First-principles data

A Si dopant on a Zr site in monoclinic ZrO₂ (P2₁/c) was studied in HSE06, where its (0/+) donor level above the valence band equals 0.76 eV, its donor ionization energy (0/+) equals 4.45 eV, its acceptor ionization energy (−/0) equals 4.74 eV and its (−/0) acceptor level below the conduction band equals 0.47 eV.
La on Ca's site next to O on F's site in CaF2 (Fm-3m) was studied in PBE0 (remark: the host may rearrange around La_Ca–O_F(-2)), where its (2−/0) transition level above the valence band equals 9.67 eV.
A Sc dopant on a Hf site neighboring a Sc dopant on a Hf site in monoclinic HfO₂ (P2₁/c) was studied in PBE0, where its (2−/0) transition level above the valence band equals 1.64 eV.
O vacancy in ScAlO3 perovskite (Pnma) (site 8d at 0.19 0.56 0.69) was studied in HSE06, where its (+/2+) double donor level above the valence band equals 3.41 eV, its (+/2+) double donor level below the conduction band equals 3.16 eV, its (0/+) donor level above the valence band equals 3.92 eV, its donor ionization energy (0/+) equals 2.65 eV, its acceptor ionization energy (−/0) equals 6.05 eV and its (−/0) acceptor level below the conduction band equals 0.52 eV.
A Zr dopant on a La site in LaSbO₄ (P2₁/c) was studied in HSE06, where its (−/+) transition level above the valence band equals 3.84 eV and its (−/+) transition level below the conduction band equals 1.12 eV.
A Ti vacancy in rhombohedral TiBaO₃ (R3m) was studied in r2SCAN with HSE06 band edges, where its (+/2+) double donor level above the valence band equals 0.29 eV and its (+/2+) double donor level below the conduction band equals 3.67 eV.
An O antisite on the I site in TmOI (P4/nmm) was studied in r2SCAN+rVV10 with HSE06 band edges (remark: 4f levels left out), where its (−/+) transition level above the valence band equals 1.11 eV and its (−/+) transition level below the conduction band equals 3.16 eV.
A N dopant on an O site in grossite Al₄CaO₇ (8f site at (0.19, 0.44, 0.08)) was studied in HSE06, where its acceptor ionization energy (−/0) equals 2.37 eV and its (−/0) acceptor level below the conduction band equals 3.46 eV.
Within r2SCAN+rVV10 with HSE06 band edges, Nb on Mo's site in WMoS4 (P-3m1) is found to have an acceptor ionization energy (−/0) of 0.10 eV and a (−/0) acceptor level below the conduction band of 1.25 eV.
Within HSE06, the F self-interstitial in TiLiF₅ (C2/c) (remark: further charges may be stable) is found to have a (−/+) transition level above the valence band of 2.01 eV and a (−/+) transition level below the conduction band of 4.36 eV.
Within r2SCAN with HSE06 band edges, a Ti dopant on a Ga site in cubic GaAs is found to have a (0/+) donor level above the valence band of 0.55 eV, a donor ionization energy (0/+) of 0.80 eV, an acceptor ionization energy (−/0) of 1.17 eV and a (−/0) acceptor level below the conduction band of 0.18 eV. When GaAs (F-43m) is measured, the defect level above the valence band is 0.6 eV (for Ti, donor, substitutional, DLTS), the defect level below the conduction band is 1 eV (for Ti, donor, substitutional, DLTS and capacitance transient) and the defect level above the valence band is 1.29 eV (for Ti, acceptor (-/0), substitutional on cation site).
Within r2SCAN with HSE06 band edges, an O vacancy in Nb₃AgO₈ (Ibam) (Wyckoff position 8j (0.11, 0.57, 0)) (remark: further charges may be stable) is found to have a (0/2+) transition level above the valence band of 2.29 eV and a (0/2+) transition level below the conduction band of 0.75 eV.
C on O's site next to Fe on Ga's site in β-Ga2O3 (C2/m) was studied in r²SCAN (remark: the host may rearrange around C_O–Fe_Ga(+5); C_O–Fe_Ga(+5) may not be converged), where its (3+/5+) transition level above the valence band equals 0.84 eV.
Within r2SCAN with HSE06 band edges, H in an interstitial position in sillenite-type Bi₁₂SiO₂₀ is found to have a (−/+) transition level above the valence band of 2.82 eV and a (−/+) transition level below the conduction band of 0.79 eV.
Within r2SCAN with HSE06 band edges, O vacancy in Lu4Zr3O12 (P1) (site 1a at 0.57 0.12 0.46) (remark: further charges may be stable) is found to have a (+/2+) double donor level above the valence band of 3.77 eV, a (+/2+) double donor level below the conduction band of 2.18 eV, a (0/+) donor level above the valence band of 4.20 eV, a donor ionization energy (0/+) of 1.76 eV, an acceptor ionization energy (−/0) of 5.00 eV and a (−/0) acceptor level below the conduction band of 0.96 eV.
I on Se's site in BiRuSe (P21/c) was studied in HSE06 (remark: further charges may be stable), where its (0/+) donor level above the valence band equals 0.94 eV and its donor ionization energy (0/+) equals 0.00 eV.
A Sr antisite on the Li site in SrLi₄P₂ (R-3m) (direct coordinates 0 0 0.43, Wyckoff symbol 6c) was studied in r2SCAN with HSE06 band edges, where its (0/+) donor level above the valence band equals 1.62 eV and its donor ionization energy (0/+) equals 0.03 eV.
Within r2SCAN+rVV10 with HSE06 band edges, a Sn dopant on an In site in In₃Sc₂YSe₆ (C2/m) (2d position, fractional coordinates 0, 0.5, 0.5) (remark: further charges may be stable) is found to have a (−/+) transition level above the valence band of 0.22 eV, a (−/+) transition level below the conduction band of 0.51 eV, a (3−/−) transition level above the valence band of 0.31 eV and a (3−/−) transition level below the conduction band of 0.42 eV.
A Se vacancy in Ga₄Se₃S (P6₃mc) (2a site at (0, 0, 0.36)) was studied in r2SCAN+rVV10 with HSE06 band edges, where its acceptor ionization energy (−/0) equals 1.25 eV, its (−/0) acceptor level below the conduction band equals 0.73 eV, its (2−/−) double acceptor level above the valence band equals 1.47 eV and its (2−/−) double acceptor level below the conduction band equals 0.51 eV.
Within HSE06, an As antisite on the Ge site in MgGeAs₂ (I-42d) is found to have a (0/+) donor level above the valence band of 1.14 eV, a donor ionization energy (0/+) of 0.39 eV, an acceptor ionization energy (−/0) of 1.48 eV and a (−/0) acceptor level below the conduction band of 0.05 eV.
Sn on In's site in ZrAuIn (F-43m) was studied in r2SCAN with HSE06 band edges (remark: Its formation energy is below zero at every Fermi level, so either the crystal takes up this defect in bulk, or a competing phase that would limit it isn't listed), where its (0/+) donor level above the valence band equals 0.67 eV and its donor ionization energy (0/+) equals 0.01 eV.
Within r2SCAN with HSE06 band edges, a Ge dopant on an As site in FeAs₄ (C222₁) (direct coordinates 0.22 0.48 0.7, Wyckoff symbol 8c) is found to have an acceptor ionization energy (−/0) of 0.02 eV and a (−/0) acceptor level below the conduction band of 1.48 eV.
Interstitial F in Rb2NaAl6F21 (C2) was studied in HSE06 (remark: By its imaginary polar vibration the perfect crystal would distort at 0 K, and these numbers are for the undistorted form), where its (0/+) donor level above the valence band equals 1.04 eV, its donor ionization energy (0/+) equals 8.52 eV, its acceptor ionization energy (−/0) equals 4.36 eV and its (−/0) acceptor level below the conduction band equals 5.21 eV.
Interstitial H in InAsS3 (Pnma) was studied in HSE06 (remark: further charges may be stable), where its (−/+) transition level above the valence band equals 1.58 eV and its (−/+) transition level below the conduction band equals 0.08 eV.
Within HSE06, a Si dopant on a Ga site in Cr₂GaRbO₈ (C2/m) (remark: further charges may be stable) is found to have a (0/+) donor level above the valence band of 2.71 eV and a donor ionization energy (0/+) of 1.05 eV.
A S dopant on a N site in MgCN₂ (R-3m) was studied in r2SCAN with HSE06 band edges, where its (0/+) donor level above the valence band equals 2.81 eV, its donor ionization energy (0/+) equals 2.27 eV, its acceptor ionization energy (−/0) equals 3.19 eV, its (−/0) acceptor level below the conduction band equals 1.89 eV, its (2−/−) double acceptor level above the valence band equals 4.17 eV and its (2−/−) double acceptor level below the conduction band equals 0.91 eV.
A Cl dopant on an O site in cubic Sc₂O₃ (Ia-3) was studied in r2SCAN with HSE06 band edges, where its (0/+) donor level above the valence band equals 4.89 eV, its donor ionization energy (0/+) equals 0.81 eV, its acceptor ionization energy (−/0) equals 5.18 eV and its (−/0) acceptor level below the conduction band equals 0.51 eV.
An Al dopant on a Mg site in cubic Mg₂Ge was studied in HSE06, where its (0/+) donor level above the valence band equals 0.51 eV and its donor ionization energy (0/+) equals 0.00 eV.
Within HSE06, an Al dopant on a Ge site neighboring an Al dopant on a Ge site in rutile GeO₂ (P4₂/mnm) is found to have an acceptor ionization energy (−/0) of 0.25 eV, a (−/0) acceptor level below the conduction band of 3.49 eV, a (2−/−) double acceptor level above the valence band of 0.86 eV and a (2−/−) double acceptor level below the conduction band of 2.88 eV.
Within HSE06, the S self-interstitial in ZnS (P3m1) is found to have a (+/2+) double donor level above the valence band of 0.28 eV, a (+/2+) double donor level below the conduction band of 3.10 eV, a (0/+) donor level above the valence band of 0.57 eV, a donor ionization energy (0/+) of 2.81 eV, a (2−/0) transition level above the valence band of 3.12 eV and a (2−/0) transition level below the conduction band of 0.26 eV.
A N dopant on a P site in β-CdP₂ (8b site (0.02, 0.02, 0.63)) was studied in r2SCAN with HSE06 band edges, where its (0/+) donor level above the valence band equals 0.12 eV and its donor ionization energy (0/+) equals 2.03 eV.
A S dopant on an O site in aragonite-type SrCO₃ (direct coordinates 0.1 0.25 0.59, Wyckoff symbol 4c) was studied in r2SCAN with HSE06 band edges (remark: further charges may be stable), where its (0/+) donor level above the valence band equals 1.34 eV and its donor ionization energy (0/+) equals 5.11 eV.